Computed values

Ba2Pd3InSb4 [P-4m2, #115] by r2SCAN+rVV10 => interband ε2 (0.5 eV) 75, interband ε2 (0.75 eV) 34, interband ε2 (1 eV) 20, interband ε2 (1.25 eV) 14, interband ε2 (1.5 eV) 11, interband ε2 (2 eV) 11
La2Ag3Zn4Ga [P-4m2, #115] by r²SCAN => permittivity at 633 nm (ε1) -8.6, permittivity at 633 nm (ε2) 13
CaScBi [I4/mmm] by r2SCAN+rVV10 => plasma frequency 2.30 eV, rms Fermi velocity 3.57 ×10⁵ m/s, resistivity times mean free path 35.7 ×10⁻¹⁶ Ω m², lowest plasma frequency 1.09 eV, highest plasma frequency 2.72 eV, resistivity times mean free path along best axis 26.5 ×10⁻¹⁶ Ω m²
MgHf2Mo [P4/mmm, #123] by r²SCAN => electrons per atom (filled shells, Hf 5d) 3.1, band centre from the Fermi level (filled shells, Hf 5d) -1.66 eV, electrons per atom (filled shells, Mo 4d) 5.5, band centre from the Fermi level (filled shells, Mo 4d) -1.68 eV